Calculated properties

C on O's site next to Ta on Hf's site in monoclinic HfO2 (space group P21/c) (charge -1, on the O site with 4 Hf at 2.14 to 2.25 Å, atom: Hf with 6 O at 2.06 to 2.28 Å and 1 C at 2.17 Å, 2.2 Å from the defect) was studied in HSE06 ΔSCF on r²SCAN geometries (remark: such values missed their lab check, which had only other elements; the frozen core may make Hf's shifts 10 to 20% too large), where its Hf 4f XPS chemical shift relative to the defect-free host equals -0.98 eV.
Within PBEsol ΔSCF on HSE06 geometries, a Hf atom (bonded to 7 O at 2.02 to 2.71 Å; bonded to the added O; 1.6 Å into the amorphous HfO2 from the interface) at interstitial O (charge 0; 1.8 Å into the amorphous HfO2 from the interface) in a stack of amorphous HfO2 on amorphous SiO2 (remark: atoms' shifts narrowly missed their lab check; one small model of the interface; includes a wider rearrangement of the stack; atoms move off their sites; the frozen core made Hf's shifts 21% too large in test molecules) is found to have a Hf 4f binding energy shift with respect to the same atom without the defect of 0.18 eV, an initial-state contribution to the Hf 4f core-level shift relative to the same atom without the defect of 0.21 eV and a final-state (screening) contribution to the Hf 4f binding energy shift relative to the same atom in the defect-free structure of -0.03 eV.